Simulation summary

When the (001) surface of CCo2Ge2Y2 (C2/m, No. 12) is calculated with r²SCAN, the Ead of C using r²SCAN is 3.601 eV, the r2SCAN Ead(CH3) is 0.22 eV and the r²SCAN adsorption energy difference ΔE_C − ΔE_CH3 is 3.38 eV.
We ran scattering in proportion to the density of states in r2SCAN with spin-orbit coupling on FeSi-type RuSi (P2_13, No. 198) (temperature: 300, doping: 20) and found that its Seebeck coefficient at 300 K and an electron concentration of 10²⁰ cm⁻³ with a scattering rate proportional to the density of states is -357 μV K⁻¹ and its Seebeck coefficient α at 300 K for 10²⁰ cm⁻³ hole doping with relaxation time τ ∝ 1/DOS is 209 μV K⁻¹.